Calculated properties

rev-vdW-DF2 predicts that the band of the Ru-C stretch of CH bonded to two C and Ru (mixed with the skeletal bend at CH bonded to two C and Ru; one mode per cell) at the reacting site after the step Ru(chd)(CO)3 → Ru(chd)(CO)2* + CO (chd = 1,3-cyclohexadiene) on α-cristobalite SiO2(101) surface with 4.9 single silanol groups per nm² (1.6 nm² per periodic cell) (remark: such values missed their lab check in r2SCAN+rVV10; the product may have lower forms; less sure, as it couples to atoms that were held) has a harmonic frequency ω of 426 cm⁻¹.